{"formula": "NbScC₂", "sg": "P6₃/mmc", "xc": "r2SCAN meta-GGA", "formation energy from the elements [eV atom⁻¹]": -0.70}
{"formula": "VCsCl₆", "sg": "C2/m", "xc": "r2SCAN+SOC", "remark": "doubtful", "hole eff. mass (directional harmonic avg.) [m0]": 3.217}